Calculations on the etch step *TiBr + HBr(g) → *TiBr-Br + H (on 1 O) (HBr splitting its H-Br bond; once the site has reacted with 1 HBr) on clean TiO2(110) (rutile) (simulation cell with a 1.15 nm² cross-section parallel to the surface) with r2SCAN+rVV10 (remark: sensitive to the slab's thickness; the saddle covers only a later part of the step) yield a Ti-Br distance at the transition state (a bond that the reaction forms) of 3.11 Å, a Br-H distance at the transition state (a bond that the reaction breaks) of 1.53 Å and a lower bound on the transition state's imaginary frequency of 193 cm-1.